Computed values

1. AuCuIn in #107, Zn at the Cu position (Zn_Cu), 1 out of 9: rMS-RPBEl density of states within about 0.4 eV of the Fermi level 0.303 states/eV per atom
2. Sc6Al2O in #225: HSE density of states within about 0.4 eV of the Fermi level 0.795 states/eV per atom, shear modulus (Hill average) 51.70 GPa, Young's modulus (Hill average) 128.7 GPa, elastic constant C11 129.0 GPa, elastic constant C12 61.39 GPa, elastic constant C44 68.71 GPa
3. Pd2Se3 in #167: HSE density of states within about 0.4 eV of the Fermi level 0.408 states/eV per atom
4. AlSb in #136, (110) face, thickness t = 13.3 Å: r²SCAN electron affinity 4.2 eV; vs observed: AlSb (F-43m): electron affinity = 3.65 eV (single crystal, (110) face, photoelectric threshold minus gap)
5. Sr2ZnPAs in Cmc21, (100) surface, 8.4 Å film: GAM (remark: doubtful: it includes the strain energy of another functional's geometry) surface energy 0.7 J/m2
6. CsAgBr2, (100) film, about 10 Å thick, with copper in place of the outermost silver: GGA-PBEsol mean distance to the nearest neighbour 2.755 Å, height between the outermost atoms 7.833 Å, distance from a replaced site to the nearest atom of the rest of the film 2.305 Å
7. K3YV2O8 in #164, Cl at the O position (Cl_O) (2-fold site), 12.5% Cl doping: HSE calculated widest gap near the Fermi level 3.081 eV, calculated gap between filled and empty levels 0.574 eV, net spin moment of the cell 1 μB, largest spin moment on one atom 0.955 μB
8. Hf4RuRh3 in #139: GGA-PBEsol energy of formation -0.8 eV/atom
9. YFeSi in P4/nmm, neutral Fe vacancy, 24-atom cell, from the pure elements: WC (remark: doubtful: it includes the strain energy of another functional's geometry) defect formation energy 1.3 eV
10. SnGe8Si in #160, Al at the Ge position (Al_Ge) (site 4 of 8), 1 out of 24: r²SCAN lattice constant a 4.054 Å, lattice constant c 49.99 Å, mean distance from the doped site to its 4 nearest neighbours 2.466 Å, change in volume per atom 0.089 %
11. ErTiGe in P4/nmm, (001) surface, 7.6 Å film: LDA+U density of states within about 0.2 eV of the Fermi level 2.194 states/eV per atom, spin polarisation near the Fermi level -42.95 %, largest spin moment on one atom 2.250 μB
12. Co3Si in P63/mmc, V substituting for Si, 1 in 6: HSE substitution energy 1.0 eV